First-principles data

HSE run on ordered Hf2.5Ti1.5CN2 (#1) (remark: doubtful: it includes the strain energy of another functional's geometry) finished: ΔH_mix relative to Hf4CN2 (P1) and Ti4CN2 (P1) = 44.45 meV/atom